Calculated properties

| Formula | Symmetry | System | Method | Remark | Result |
|---|---|---|---|---|---|
| β-magnesium molybdate | - | Bi_Mo (site 1 of 2), substituted fraction x = 1/4 | TASK | - | net spin moment of the cell 0.996 μB; largest spin moment on one atom 0.392 μB |
| chalcopyrite silver thiogallate | I-42d, tetragonal | Cu_Ga, substituted fraction x = 1/8 | GGA-PBEsol | doubtful: the moment doesn't fit the electron count, so bands are partly filled on this k-mesh | net spin moment of the cell 0.732 μB; largest spin moment on one atom 0.112 μB |
| Hf2Se8SnZr | P3m1, trigonal | In_Sn, substituted fraction x = 1/4 | r²SCAN+rVV10 | doubtful | net spin moment of the cell 0.934 μB |
| Ba3SrTa2O9 | P-3m1 | Se substituting for Ta, 1 in 4 | MS0 | - | net spin moment of the cell 1 μB; largest spin moment on one atom 0.187 μB |
| corundum-type In2O3 | R-3c | V substituting for In, 1 in 16 | GGA-PBEsol | doubtful: the moment doesn't fit the electron count, so bands are partly filled on this k-mesh | net spin moment of the cell 1.482 μB; largest spin moment on one atom 1.181 μB |
| Pb4S3Te | Amm2 | neutral Pb-on-Te antisite, 32-atom cell | r²SCAN | doubtful: the moment doesn't fit the electron count, so bands are partly filled on this k-mesh | net spin moment of the cell 1.259 μB; largest spin moment on one atom 0.346 μB |
| Sr3CoPtO6 | R-3c | Al substituting for Co, 1 in 4 | SOGGA | - | net spin moment of the cell 7.998 μB; largest spin moment on one atom 2.348 μB |
| tetragonal lanthanum vanadate | - | Er_La, substituted fraction x = 1/6 | r²SCAN | - | net spin moment of the cell 3.001 μB; largest spin moment on one atom 2.921 μB |